Calculations on Ti6MnGe [C2/m] with DFT-r2SCAN yield a ρ_calc of 5.42 g/cc, an E_hull (compound itself excluded from the hull) of 37 meV per atom, a cohesive energy Ec of 4.65 eV/atom and a N(EF) of 0.80 per eV per atom.